With HSE06 ΔSCF on r2SCAN+rVV10 geometries, we obtain for a surface O atom (bonded to H and Si, and to Mo of the adsorbate; donating an H bond to O; 0.9 Å below the adsorbate-free surface's top heavy atom) beside reacted Mo(NMe2)4 (turned into C8H25MoN4 (with H from the slab, on O)) on SiO2 (amorphous, 4.1 surface OH per nm²) (adsorption density 0.69 nm⁻²) (remark: its lab check passed, but had no case like this; one small patch, and a learned potential made the glass; the surface is metastable, as it has a lower form; other products may be lower) an O 1s core-level binding energy (CLBE, from the surface's pre-adsorption vacuum level, aligned to one measured peak) of 537.98 eV and an O 1s CLS relative to the substrate component of -0.19 eV.